First-principles data

compound & space group & case & method & remark & result \\
\hline
MnFeAl2 & P4/mmm & - & DFT (PBEsol) & - & density of states N(E) averaged over approximately E$_F$ ± 0.2 eV 1.007 states/eV per atom; avg. Fermi velocity v$_F$ 2.400 10⁵ m/s; spin polarisation in the vicinity of the Fermi level -78.40 %; largest atomic spin magnetic moment 1.969 μB \\
tetragonal TiLaO$_2$Se & P4/mmm, No. 123 & on the lattice of LaTiO2S & r²SCAN+rVV10 & - & density of states N(E) averaged over approximately E$_F$ ± 0.2 eV 0.345 states/eV per atom \\
monoclinic Al$_2$NiRh & C2/m, No. 12 & - & r2SCAN meta-GGA & - & density of states N(E) averaged over approximately E$_F$ ± 0.2 eV 0.541 states/eV per atom; avg. Fermi velocity v$_F$ 4.589 10⁵ m/s \\
tetragonal IrCaSi$_3$ & I4mm, No. 107 & - & DFT (PBEsol) & - & density of states N(E) averaged over approximately E$_F$ ± 0.2 eV 0.381 states/eV per atom \\
rhombohedral ordered Ga$_{0.5}$Al$_{0.5}$ & R$\bar{3}$m, No. 166 & +3% biaxial strain in the (10-10) plane & DFT (PBEsol) & - & density of states N(E) averaged over approximately E$_F$ ± 0.2 eV 0.394 states/eV per atom; mean biaxial stress (tension positive) 0.114 GPa \\
trigonal TaHfN$_2$ & P$\bar{3}$m1, No. 164 & - & DFT (PBE) & - & density of states N(E) averaged over approximately E$_F$ ± 0.2 eV 0.415 states/eV per atom; avg. Fermi velocity v$_F$ 4.899 10⁵ m/s \\
Ni4GeSi3 & Pm & +3% biaxial strain in the (001) plane & r2SCAN meta-GGA & - & density of states N(E) averaged over approximately E$_F$ ± 0.2 eV 0.263 states/eV per atom \\
ZrTiGe2 & Amm2 & -0.75% uniaxial strain along [100] & AM05 & - & density of states N(E) averaged over approximately E$_F$ ± 0.2 eV 0.462 states/eV per atom \\
rhombohedral In$_2$Ag & R3m, No. 160 & at 1.5 GPa & DFT (PBE) & - & density of states N(E) averaged over approximately E$_F$ ± 0.2 eV 0.389 states/eV per atom \\
PtNiGeSi & P21/m & -0.75% biaxial strain in the (100) plane & DFT (PBE) & - & density of states N(E) averaged over approximately E$_F$ ± 0.2 eV 0.338 states/eV per atom; total energy per atom referenced to zero strain 1.005 meV atom⁻¹; mean biaxial stress (tension positive) -1.444 GPa \\
orthorhombic VKOS & Pmm2, No. 25 & on the lattice of KVOSe & DFT (PBEsol) & - & density of states N(E) averaged over approximately E$_F$ ± 0.2 eV 0.496 states/eV per atom; avg. Fermi velocity v$_F$ 2.105 10⁵ m/s; spin polarisation in the vicinity of the Fermi level 100 %; largest atomic spin magnetic moment 1.800 μB \\
InAgO & P4/mmm & on the lattice of InNaO & AM05 & - & density of states N(E) averaged over approximately E$_F$ ± 0.2 eV 0.239 states/eV per atom; avg. Fermi velocity v$_F$ 5.738 10⁵ m/s \\
PtNiGe2 & P21/m & -1.5% biaxial strain in the (001) plane & optB88-vdW & - & density of states N(E) averaged over approximately E$_F$ ± 0.2 eV 0.394 states/eV per atom; total energy per atom referenced to zero strain 4.165 meV atom⁻¹; mean biaxial stress (tension positive) -2.931 GPa \\
fluorite-type germanium dioxide & - & at 6 GPa & PW91 & - & density of states N(E) averaged over approximately E$_F$ ± 0.2 eV 0.028 states/eV per atom; H − H(P6222) 284.4 meV atom⁻¹ \\
diamond-cubic germanium & - & - & DFT (PBE) & - & density of states N(E) averaged over approximately E$_F$ ± 0.2 eV 0.025 states/eV per atom \\
tetragonal PbAgLa$_2$ & P4/mmm, No. 123 & at 6 GPa & DFT (PBEsol) & doubtful: the average over energy may be far from the value at the Fermi level itself, and can even change the other way & density of states N(E) averaged over approximately E$_F$ ± 0.2 eV 0.841 states/eV per atom \\
orthorhombic Sn$_3$In$_3$Lu$_2$ & Pmm2, No. 25 & - & DFT-LDA & - & density of states N(E) averaged over approximately E$_F$ ± 0.2 eV 0.515 states/eV per atom \\
hexagonal ordered Ta$_{0.5}$Nb$_{0.5}$N & P$\bar{6}$m2, No. 187 & +2% biaxial strain in the (0001) plane, other dimensions held & DFT (PBE) & - & density of states N(E) averaged over approximately E$_F$ ± 0.2 eV 0.211 states/eV per atom; avg. Fermi velocity v$_F$ 4.365 10⁵ m/s; total energy per atom referenced to zero strain 20.27 meV atom⁻¹; mean biaxial stress (tension positive) 15.00 GPa \\
B20 chromium monosilicide & - & +0.5% uniaxial strain along [111] & DFT (PBEsol) & - & density of states N(E) averaged over approximately E$_F$ ± 0.2 eV 1.057 states/eV per atom; total energy per atom referenced to zero strain 0.285 meV atom⁻¹; σ (uniaxial, tension positive) 1.637 GPa \\
MnP-type iron monophosphide & Pnma, No. 62 & +1% biaxial strain in the (010) plane & vdW-DF-C09 & doubtful & density of states N(E) averaged over approximately E$_F$ ± 0.2 eV 0.230 states/eV per atom \\
rhombohedral BaGeSi & R3m, No. 160 & - & DFT (PBE) & - & density of states N(E) averaged over approximately E$_F$ ± 0.2 eV 0.254 states/eV per atom; avg. Fermi velocity v$_F$ 3.760 10⁵ m/s \\
rhombohedral Sn$_2$MoTe$_6$ & R$\bar{3}$, No. 148 & - & DFT-LDA & - & density of states N(E) averaged over approximately E$_F$ ± 0.2 eV 0.632 states/eV per atom \\
hexagonal PdIrMn$_6$ & P$\bar{6}$m2, No. 187 & -1.6% uniaxial strain along [0001] & r2SCAN meta-GGA & - & density of states N(E) averaged over approximately E$_F$ ± 0.2 eV 0.728 states/eV per atom \\
hexagonal Pt$_6$RhIr & P$\bar{6}$m2, No. 187 & -2.4% biaxial strain in the (0001) plane & DFT (PBEsol) & - & density of states N(E) averaged over approximately E$_F$ ± 0.2 eV 1.613 states/eV per atom; total energy per atom referenced to zero strain 29.09 meV atom⁻¹; mean biaxial stress (tension positive) -14.55 GPa \\
Co2Ag2AlAs & P3m1 & +4.5% uniaxial strain along [0001], other dimensions held & DFT (PBE) & - & density of states N(E) averaged over approximately E$_F$ ± 0.2 eV 0.710 states/eV per atom; total energy per atom referenced to zero strain 7.848 meV atom⁻¹; σ (uniaxial, tension positive) 3.516 GPa \\
Ni4SiGe3 & Pm & +1.2% shear strain between [001] and [100] & DFT-LDA & - & density of states N(E) averaged over approximately E$_F$ ± 0.2 eV 0.283 states/eV per atom; total energy per atom referenced to zero strain 0.755 meV atom⁻¹; shear stress τ 1.588 GPa \\
NbMoN2 & Pmm2 & - & DFT (PBEsol) & - & density of states N(E) averaged over approximately E$_F$ ± 0.2 eV 0.388 states/eV per atom \\
Zr3Sn & Fm-3m & +1.5% uniaxial strain along [111] & DFT (PBE) & - & density of states N(E) averaged over approximately E$_F$ ± 0.2 eV 1.470 states/eV per atom; avg. Fermi velocity v$_F$ 2.210 10⁵ m/s; total energy per atom referenced to zero strain 1.838 meV atom⁻¹; σ (uniaxial, tension positive) 1.711 GPa \\
cubic Cd$_2$RhMn & Fm$\bar{3}$m, No. 225 & - & DFT (PBE) & - & density of states N(E) averaged over approximately E$_F$ ± 0.2 eV 0.657 states/eV per atom; avg. Fermi velocity v$_F$ 4.524 10⁵ m/s; spin polarisation in the vicinity of the Fermi level -28.52 %; largest atomic spin magnetic moment 3.731 μB \\
fcc silver & - & - & DFT-LDA & - & density of states N(E) averaged over approximately E$_F$ ± 0.2 eV 0.256 states/eV per atom; avg. Fermi velocity v$_F$ 14.46 10⁵ m/s \\
InSbTe$_3$ & - & ultrathin sheet, +3% biaxial strain in its plane & r2SCAN meta-GGA & doubtful & density of states N(E) averaged over approximately E$_F$ ± 0.2 eV 0.071 states/eV per atom \\
hexagonal AgNi & P6$_3$/mmc, No. 194 & - & DFT-LDA & doubtful & density of states N(E) averaged over approximately E$_F$ ± 0.2 eV 0.976 states/eV per atom; spin polarisation in the vicinity of the Fermi level -19.49 % \\